the reaction SiCl3OH* → SiCl2OH* + Cl* on Si-terminated Mo3Si(110) precovered with 11.8 O per nm², 1.35 nm² cell; optB88-vdW//rev-vdW-DF2 (remark: the same calculation in rev-vdW-DF2 missed its lab check on clean surfaces' barriers; the surface itself rearranges; the layer rearranges into a lower form than its reference; the layer has a lower arrangement that the search missed); reverse barrier referenced to the products adsorbed separately 1.20 eV
α-Al$_2$O$_3$(0001) fluorinated with 15.3 bridging F per nm², recoil ejection of AlF from the surface, outward-normal kick to the whole AlF group incl. shared ligands, 3 Al-O, 2 Al-F and 1 F-Al bonds to the surface, Al 0.84 Å below the highest atom, 1.37 nm² cell, 0 K, one trajectory, 7.416 eV recoil, departing fragment = kicked atoms plus ligands that stayed on them, minus any that broke away; r2SCAN molecular dynamics (remark: may be off, as the trajectory didn't conserve energy well); rise of the departing fragment at 9.66 fs 0.51 Å; rise of the departing fragment at 23.48 fs 1.07 Å; rise of the departing fragment at 39.44 fs 1.56 Å; rise of the departing fragment at 59.3 fs 2.07 Å; rise of the departing fragment at 77.01 fs 2.52 Å; rise of the departing fragment at 106.74 fs 3.01 Å
GaP (space group F-43m) doped with 7.7×10²⁰ cm⁻³ Si occupying 3.12% of the Ga sublattice, periodic dopants in the neutral charge state, lattice vectors of the r2SCAN-relaxed undoped host; r2SCAN (remark: not checked against measurements; rough, as the carriers share unlike valleys); mean stress-free linear lattice strain -0.128 %; fractional lattice constant change divided by dopant number density -1.66 Å3; calculated band gap change due to dopant-induced lattice strain alone -0.006 eV
α-cristobalite SiO2(101) with 4.9 single silanols per nm², C atom (in C4H11O2Si; bonded to 3 H and C; one of 2 alike) of the adsorbed product of the step O-Si(OEt)3* → O-SiH(OEt)2* + MeCH=O (earlier: Si(OEt)4 binds at O-H and loses OEt as EtOH), coverage 0.61 per nm²; HSE06 ΔSCF on r2SCAN+rVV10 geometries (remark: its lab check passed, but had no case like this; the product may have lower forms); E$_B$(C 1s) (adsorbate-free surface E$_{vac}$ = 0, calibrated to one experimental line) 290.58 eV
wurtzite gallium nitride, B replacing Ga next to Mn replacing Ga, charge 0, spin 2, about C1 symmetry, nucleus: Ga with 4 N at 1.95 to 1.96 Å, 3.18 Å from the atom with the most spin; r2SCAN on HSE06 geometries; ∫(ρ↑ − ρ↓) dV over the atom's Voronoi cell 0.009 electrons
initially clean TiO$_2$-ended tetragonal SrTiO$_3$(001) slab in which 5.0 O nm⁻² have each been replaced by 2 Cl, 1.21 nm² surface cell; r2SCAN+rVV10 (remark: a rebuilt layer, which a real surface needn't reach); valence band edge of the top half of the slab, referenced to the vacuum level -7.14 eV; LUMO level of the upper half of the slab relative to vacuum -4.74 eV
a-InZnO (In:Zn = 2:1), In atom (bonded to 5 O; to 6 O without the defect; 2.42 Å from the defect) at an O vacancy holding two H (charge +2; as one H on metal and a hydroxyl; the missing O was bonded to 4 In; nearest metals In at 1.9 Å, In at 2.4 Å, In at 2.5 Å, In at 2.9 Å and Zn at 3.5 Å); r2SCAN (remark: such values missed their lab check, which had only other elements; a learned potential made the glass); ¹¹⁵In quadrupole coupling C_Q (eQV_zz/h) 171 MHz; electric-field-gradient (EFG) asymmetry η 0.69
4H-silicon carbide, B replacing C next to Cl replacing C, 4H polytype, charge -1, spin 1/2, on the hexagonal site of C and the quasi-cubic site of C, about C1 symmetry, nucleus: Cl with 3 Si at 2.20 to 2.45 Å, part of the defect, 2.45 Å from the atom with the most spin; PBEsol on HSE06 geometries; quadrupolar coupling constant C$_Q$ of chlorine-35 16.1 MHz; ∫(ρ↑ − ρ↓) dV over the atom's Voronoi cell 0.017 electrons
F-terminated Ge(111) (one F per surface Ge atom), etch step (*Ge)2GeF2 + H2O(g) → (*Ge)GeF2(OH) + *GeH (H2O breaking the Ge-Ge back bond; once the site has reacted with 1 F2), 1.25 nm² surface cell; transition-state theory on rev-vdW-DF2//r2SCAN+rVV10 (remark: r2SCAN+rVV10 missed its lab check on barriers; an adsorbed atom starts beneath the surface); log₁₀ of the barrier-crossing rate (s⁻¹ per free site) from the gas phase at 25 °C and 1 Torr -7.1; log₁₀ of the barrier-crossing rate (s⁻¹ per free site) from the gas phase at 250 °C and 1 Torr -3.1; log₁₀ of the barrier-crossing rate (s⁻¹ per free site) from the gas phase at 600 °C and 1 Torr -0.8; log₁₀[k(25 °C)/s⁻¹] for reaction from the adsorbed complex -5.2; log₁₀[k(250 °C)/s⁻¹] for reaction from the adsorbed complex 2.4; log₁₀[k(600 °C)/s⁻¹] for reaction from the adsorbed complex 6.5
unsupported 6-cation-layer (111) slab cleaved from ferroelectric o-ZrO$_2$ (Pca21), polar axis along c, 1×2 supercell (92 Å²) with 2 OH⁻ adsorbed on the positive surface and 2 H⁺ on the negative, 1 Si substituting for Zr in the positive surface's outermost cation layer; r2SCAN+rVV10 (remark: not checked against measurements; includes a lasting rearrangement of the host); mean effective co-ordination number of silicon 4.0; mean silicon bond length ⟨d⟩ 1.640 Å; average net Bader charge per Si atom 3.19 e; average change in the vectors between bonded atoms far from any dopant 0.01 Å
HfH(NH)Cl* → HfHCl* + NH* on Hf/N-terminated HfN(100); r2SCAN+rVV10//rev-vdW-DF2 (remark: the same calculation in rev-vdW-DF2 missed its lab check); activation energy from the adsorbed reactant 2.44 eV
pristine hexagonal La$_2$O$_3$(0001), F atom (bonded to 4 La of the surface) of reacted MoF6 (split into F5MoO (with O from the slab, on La) and F (on La)), surface coverage 0.83 nm⁻²; r2SCAN on r2SCAN+rVV10 geometries (remark: other products may be lower; a little less sure, as it converged slowly); Bader charge of F with the core hole (hole charge included) -0.07 e; ΔN$_{Bader}$ of the adsorbate (core-hole state minus ground state, overestimates charge transfer) 0.26
TiN [Fm-3m], (112) surface, unreconstructed, vicinal to Ti-ended (111), lowest-energy edge termination in PBEsol at midway chemical potentials, whose least coordinated atom is N with 3 neighbours, with 1.3 more N atoms per period than the crystal and its terraces would have; RPBE on rescaled PBEsol geometries (remark: not checked against measurements; a single point with large forces left, so relaxing it would change the energy); surface formation energy (chemical potentials midway between the pure elements' limits) 2.4 J/m^2
reaction Cu(acac)2* → Cu(acac)* + acac* on Al-terminated θ-CuAl2(001) precovered with 1.6 acac per nm², 1.83 nm² cell, acac: acetylacetonate; harmonic transition-state theory on RPBE//rev-vdW-DF2 (remark: the saddle has no imaginary mode on a rigid slab; the surface itself rearranges; the layer rearranges into a higher form than its reference, and a lower one may exist; the saddle is mainly another motion than the bond's breaking; may be too fast, as any rise to the separated fragments isn't counted); log10 of the reactive uptake coefficient at 300 °C, excluding site blocking by the layer -1.8
Zn on Ir's site in amorphous Ir45Ta55, mean over sites; PBEsol on r2SCAN geometries (remark: not checked against measurements; a learned potential made the glass; only 2 sites gave a value; sites were chosen for an easy hop of the host's atom); solute–vacancy binding energy for an adjacent Ir vacancy (positive = attraction) -0.15 eV; energy barrier for hopping into an adjacent Ir vacancy 0.88 eV
W vacancy near the interface of a-Al$_2$O$_3$ on single-layer WSe$_2$, in monolayer WSe$_2$, 3.2 Å from interface 2, coordinated by 6 Se; HSE06+D3(BJ) (remark: one site in one model; a metastable level; the carrier is trapped on other atoms nearby; this method missed its lab check); E(-1/-2) − E$_v$, 1L-WSe$_2$ 1.03 eV; adiabatic (-1/-2) trap level below the monolayer WSe$_2$ conduction band 0.72 eV; E(-1/-2) − E$_V$, with E$_V$ of amorphous Al$_2$O$_3$ 3.22 eV; thermodynamic transition level (-1/-2), energy below the conduction band minimum of amorphous Al$_2$O$_3$ 2.22 eV
the aqueous cleavage of the Si-O bond of SiF3-OZr(OH)3 (a cluster model of a silicate of Zr) by water, 3 further explicit waters, in pure water, associative path; r2SCAN-D4/SMD//B3LYP-D4 (remark: this method missed its lab check; includes the metal's uptake of water; the metal may hold too few waters; forms with a further bridge, which can be much lower, were left out); Gibbs energy change ΔG for forming the prereaction complex from the separated reactants at 25 °C -42.4 kJ mol⁻¹; ΔG‡(TS1) vs. separated reactants (Si–O formation + H transfer, 25 °C) -22.8 kJ mol⁻¹; free energy of intermediate 1 (adduct) at 25 °C with respect to the separated reactants -50.3 kJ mol⁻¹; Gibbs energy ΔG at 25 °C of transition state 2 (2 hydrogen transfers) referenced to infinitely separated reactants -10.8 kJ mol⁻¹; second-intermediate free energy referenced to the free reactants (adduct, 25 °C) -35.0 kJ mol⁻¹; relative Gibbs energy of the third transition state (Si-O bond formation, 25 °C, separated reactants = 0) -7.7 kJ mol⁻¹
In/F co-doped BaTiO$_3$ perovskite (1 In replacing Ti and 1 F replacing O per 8 f.u.), lowest-energy config. found, stress = 0, SG P1, pseudocubic a ≤ b ≤ c, single domain, 0 K, const. strain; PBEsol (remark: the same calculation in r2SCAN+rVV10 missed its lab check; the cell is polar, so this may be a frozen ferroelectric's response); ⟨ε$_s$⟩ 39.1; static k-value in the a direction 47.2; static relative permittivity along the b axis 33.6; c-axis static dielectric constant 36.4
the reaction SiH3N(CH3)2* → N(CH3)2* + SiH3* on Si-terminated C54-TiSi2(111) precovered with 8.8 CH3 per nm², 1.36 nm² cell; optB88-vdW//rev-vdW-DF2 (remark: the same calculation in rev-vdW-DF2 missed its lab check on clean surfaces' barriers; the barrier may be far too high, as the path may not begin at the reactant's lowest pose; the surface itself rearranges; the layer rearranges into a higher form than its reference, and a lower one may exist; may include a further rebuilding of the surface; the barrier may be far too high, as the top wasn't joined to the reactant; no saddle, as the path falls straight to the products); barrier along the proposed path, relative to the gas-phase reactant 1.96 eV
Me2NH/TiC(100) (clean surface), non-dissociative adsorption, θ = 0.82 nm⁻²; r2SCAN+rVV10; length of the shortest adsorbate-to-surface N-Ti bond 2.35 Å; maximum change in C–N bond length upon adsorption 0.016 Å
OH-terminated m-ZrO$_2$(001) (7.5 bridging OH nm⁻²), surface O atom (bonded to 2 Zr, and to Zr of the adsorbate; 0.6 Å below the adsorbate-free surface's top heavy atom; one of 2 alike) beside the adsorbed product of the step O-H* + Zr(NEtMe)4 → O-Zr(NEtMe)3* + HNEtMe, surface coverage 0.93 nm⁻²; r2SCAN+rVV10 (remark: the product may have lower forms); minimum bond distance r$_{min}$(O–Zr) 2.05 Å; O-Zr bond length (max) 2.17 Å; length of the O-Zr bond to the adsorbed species 2.17 Å
gas-phase ligand exchange via proton transfer Ga(CH$_3$)$_3$ + CH$_3$CH(CH$_3$)OH → Ga(CH$_3$CH(CH$_3$)O)(CH$_3$)$_2$ + CH$_4$; transition-state theory with Eckart tunneling on ωB97M-V//ωB97X-D3(BJ) (remark: this method missed its lab check on rates); high-pressure-limit log₁₀(reaction efficiency per collision) at 100 °C -9.9; high-pressure-limit log₁₀(reaction efficiency per collision) at 200 °C -9.2; high-pressure-limit log₁₀(reaction efficiency per collision) at 300 °C -8.6; high-pressure-limit log₁₀(reaction efficiency per collision) at 400 °C -8.2
BAs (space group F-43m) doped with 5.7×10²⁰ cm⁻³ C occupying 1.56% of the As sublattice, neutral dopants in a periodic supercell, undoped r2SCAN lattice parameters, without SOC; r2SCAN (remark: the same calculation in HSE06 missed its lab check); calculated energy gap change of the dopant-free host with an equal number of holes in a homogeneous neutralizing background 0.009 eV; m*$_h$,opt of the undoped host at matched carrier density with jellium compensation 0.327 m0; unscreened plasmon energy of the undoped host at matched hole density in a homogeneous neutralizing background 1.55 eV
RhCl(PF3)2(a) + Al(CH3)2(a) → Al(CH3)2Cl(a) + Rh(PF3)2(a) on a Rh(100) surface; r2SCAN+rVV10//rev-vdW-DF2 (remark: this method puts whole depositions too far uphill; a bond is so stretched that an adsorbate may be little more than its pieces; a ligand is bound by another atom than usual); ΔE$_{rxn}$ (species adsorbed separately) -0.25 eV
InGaZnO$_4$:Ce (R3m) at a doping concentration of 7.7×10²⁰ cm⁻³ (6.25% of Ga replaced), non-SOC calculation, crystal with distinct Ga and Zn layers, ordered array of charge-neutral dopants, undoped lattice constants from r2SCAN; r2SCAN (remark: not checked against measurements; its carriers are neither clearly free nor bound); mean energy of the second-lowest majority-spin Ce f level in the conduction band (above the valence band edge) 3.20 eV; bottom of the second-lowest majority-spin Ce f level in the conduction band (above the valence band edge) 3.12 eV; top of the second-lowest majority-spin Ce f level in the conduction band (above the valence band edge) 3.56 eV; filling of the second-lowest majority-spin Ce f level in the conduction band 0.0 %; share on Ce of the second-lowest majority-spin Ce f level in the conduction band 91 %
zinc-blende gallium phosphide, Mg replacing Ga next to the H interstitial, charge -1, spin 1/2, about Cs symmetry, nucleus: Ga with 4 P at 2.34 to 2.37 Å and 1 H at 2.61 Å, 3.88 Å from the atom with the most spin, mean of 2 alike; PBEsol on HSE06 geometries (remark: this charge is never the stable one; the isotropic part lacks core polarization); A$_{iso}$(⁶⁹Ga) 138 MHz; b(⁶⁹Ga) (axial hf term, A∥ = a + 2b) 1.16 MHz
single C atom inserted into amorphous TaC, one cell, highest-energy saddle of the lowest-barrier percolating path, nearby atoms: C 1.46 Å, Ta 2.01 Å, Ta 2.04 Å, Ta 2.11 Å, ZPE omitted; PBEsol on rescaled r2SCAN geometries (remark: not checked against measurements; a cell of the glass isn't fully settled; the settled glass's own saddles weren't calculated, which makes the barrier unsure; the chain of hops may not join up in DFT; exchange with the host's own atoms wasn't searched, and may be easier; for H in metallic glasses such barriers are mostly above the measured ones; a learned potential made the glass); activation energy of permeation per atom, from diamond 2.77 eV
MFM capacitor at V = 0 (film: Pca21 HfO$_2$ (111), both electrodes: Ru (0001)), 6 cation planes thick, hcp Ru strained to fit the film, abrupt single-domain model, polarization counted from cubic fluorite, with 1 O added for each outermost cation at its top interface, polarized toward the top interface; HSE06 band edges on the r2SCAN+rVV10 line-up (remark: this method missed its lab check); electron SBH at the interface on the tail side of the polarization vector 2.58 eV; n-type Schottky barrier with polarisation pointing towards the interface 3.45 eV; E$_F$ − E$_V$ at the interface that the polarisation points away from 3.55 eV; hole Schottky barrier height with polarization pointing toward the interface 2.68 eV
reaction Ru(dmbd)(CO)3* → Ru(CH3C(CH)C(CH2)CH3)(CO)3* + H* on Ru(10-15) precovered with 5.9 O per nm², 1.69 nm² cell, dmbd: 2,3-dimethylbutadiene; r2SCAN+rVV10//rev-vdW-DF2 (remark: the same calculation in rev-vdW-DF2 missed its lab check on clean surfaces' barriers; the search may have missed a lower arrangement of the layer); activation energy from the adsorbed reactant 1.34 eV; apparent activation barrier, referenced to the gas-phase reactant -2.51 eV
aqueous oxidation of the Ge-H bond of GeH2(GeH3)-H (a cluster model of germanium) by peracetic acid with HF, one-step oxidation mechanism, with 3 additional explicit waters, etchant as a preformed complex at 1 M; ωB97M-V/SMD//B3LYP-D4 (remark: this method missed its lab check; probably too high, as this functional overestimates saddles with a long O-O bond); ΔG(separated reactants → TS) at 25 °C with Ge–O/H–O forming, Ge–H/O–O breaking and 2 H transferring 131.2 kJ mol⁻¹
cubic Al$_3$Sc (scandium trialuminide) [Pm$\bar{3}$m], freestanding 0.47-nm-thick (111)-oriented thin film, 2-layer slab at 300 K, current in the [10$\bar{1}$] direction; PBEsol on rescaled r2SCAN geometries (remark: not checked against measurements); G$_{ball}$/W (ΔE$_F$ = +0.2 eV) 5.11 G₀/nm
monoclinic hafnia [P2$_1$/c], C replacing O next to La replacing Hf, C1-symmetric defect at the 3-fold O site, q = +3; RPBE at r2SCAN's lattice; mean separation of the defect's carbon atom from 2 neighbouring oxygen atoms 1.321 Å